[rev-vdW-DF2] Lu2InBiO6 (R3): mean electron effective mass = 0.92 electron masses
[MACE-MPA-0 (machine-learned potential)] BePb3N2O (P4/mmm) (remark: without LO-TO splitting): highest zone-center phonon frequency = 1205 cm⁻¹
[DFT (PBEsol)] Pb2ZnSnSe4 (R-3m): bulk modulus = 59 GPa
[DFT-LDA] monoclinic yttrium sesquioxide, uniaxial [100] strain of +1.5%: calculated smallest direct gap = 4.110 eV [measured: unstrained Y2O3 (Ia-3): band gap 5.6 eV (approximate value)]
[DFT (PBEsol)] LiZnH3 (R-3c): bulk modulus = 28 GPa
[DFT (PBEsol)] GaAlIn2B2P6 (P1) (remark: doubtful): mean electronic relative permittivity = 11.21, long-wavelength refractive index (mean over directions) = 3.349
[DFT (PBEsol)] half-Heusler titanium cobalt antimonide, under biaxial strain of +1.5% in the (001) plane: density = 7.554 g/cm³, mean distance to the nearest neighbour = 2.537 Å, shortest distance from Ti to its first shell of neighbours = 2.537 Å, longest distance from Ti to its first shell of neighbours = 2.537 Å, strain normal to the (001) plane = -0.920 %
[r²SCAN+D3(BJ)] SiSSe (Cmmm), under 4 GPa pressure (remark: doubtful): mean lattice thermal conductivity at 300 K = 11.38 W/(m K), mean lattice thermal conductivity at 300 K with a single isotope of each element = 12.05 W/(m K)
[DFT (PBEsol)] TlGeI3 (R-3), on the lattice of TlSnI3: calculated smallest direct gap = 2.282 eV
[PET-MAD-S 1.6 (machine-learned potential)] Ti2Nb (I4/mmm): volume = 18 Å³ per atom
[AM05] InFeZr2 (P4/mmm) (remark: doubtful: it relaxed to a cell whose proportions differ from the given one's by over 8%): net magnetic moment = 0.0 μB per atom
[r2SCAN meta-GGA] GaAl2Ag3Se6 (C2): mean electron effective mass = 0.14 electron masses